Simulation summary

RuNi4Al5 [P4/m] by DFT (PBEsol) => B_0 181 GPa
ordered TaMoSe2.5Te1.5 [#156], neutral native Ta interstitial, supercell size: 36 atoms by rVV10 (remark: doubtful: the cells may differ in a second way, such as a distortion that only some of them made, so their differences needn't come from the stated change) => density of states within about 0.4 eV of the Fermi energy 0.441 states/eV per atom, net spin magnetization integrated over the cell 0.000 Bohr magnetons, largest single-site spin moment (m_max) 0.000 Bohr magnetons